Computed values

Formula	Symmetry	System	Method	Remark	net reaction energy per atom removed [eV]
bulk solid phase of Ga2O3	C2/m	etch reaction 1/2 Ga2O3(s) + 3 HCl(g) + TMEDA(g) → GaCl3(TMEDA)(g) + 1.5 H2O(g) (TMEDA = tetramethylethylenediamine)	ωB97M-V//r2SCAN+rVV10	only r2SCAN+rVV10 has a lab check's verdict	-1.66
a-HfO2 with an areal fluorine density of 6.7×10¹⁴ cm⁻²	-	reaction Hf* + 4 F* + 2 HBr(g) → Hf vacancy + HfF2Br2(g) + 2 HF(g) at a top Hf atom (originally bonded to 5 F and 1 O), cell area 1.19 nm²	HSE06-D3(BJ)//r2SCAN+rVV10	r2SCAN+rVV10 missed its lab check on which materials etch; one patch of a glass that a learned potential made; the surface is metastable, as it has a lower form	4.20
bulk solid phase of AlF3	R-3c	etch reaction AlF3(s) + 3 HNMe2(g) → Al(NMe2)3(g) + 3 HF(g)	r2SCAN+rVV10	-	6.61
bulk solid phase of GaF3	R-3c	etch reaction GaF3(s) + 3 Hhfac(g) → Ga(hfac)3(g) + 3 HF(g)	rev-vdW-DF2//r2SCAN+rVV10	only r2SCAN+rVV10 has a lab check's verdict	1.02
amorphous Al2O3 with an unpassivated surface	-	reaction Al* + 3 HCl(g) + 2 NH3(g) → Al vacancy holding 3 H + AlCl3(NH3)2(g) at a top Al atom (originally bonded to 3 O), cell area 1.11 nm²	HSE06-D3(BJ)//r2SCAN+rVV10	not checked against measurements; one patch of a glass that a learned potential made	-4.66
(10-14)-oriented NiCl2 surface	-	reaction Ni* + 2 Cl* + C2H6(g) → Ni vacancy + NiCl(C2H5)(g) + HCl(g) at a top Ni atom (originally bonded to 5 Cl), cell area 1.44 nm²	RPBE//r2SCAN+rVV10	r2SCAN+rVV10 missed its lab check on which materials etch; another spin state is close in energy; its electronic state is in doubt	2.75
β-ZrF4(100) with one added ZrF4 unit	-	reaction Zr* + 4 F* + 2 C2H6(g) → ZrF2(C2H5)2(g) + 2 HF(g) at the added Zr atom (originally bonded to 6 F), 1.54 nm² cell	RPBE//r2SCAN+rVV10	r2SCAN+rVV10 missed its lab check on which materials etch	4.89
bulk TiO2	P42/mnm	etch reaction TiO2(s) + 4 Hacac(g) → Ti(acac)4(g) + 2 H2O(g)	ωB97M-V//r2SCAN+rVV10	only r2SCAN+rVV10 has a lab check's verdict	0.75
β-ZrF4(-111)	-	reaction Zr* + 4 F* + Ga(NMe2)3(g) → Zr vacancy + ZrF3(NMe2)(g) + GaF(NMe2)2(g) at a top Zr atom (originally bonded to 6 F), 1.80 nm² cell	rev-vdW-DF2//r2SCAN+rVV10	r2SCAN+rVV10 missed its lab check on which materials etch	2.42
bulk solid phase of Cu2O	Pn-3m	etch reaction 1/2 Cu2O(s) + CH3COOH(g) → Cu(CH3COO)(g) + 0.5 H2O(g)	rev-vdW-DF2//r2SCAN+rVV10	only r2SCAN+rVV10 has a lab check's verdict	2.31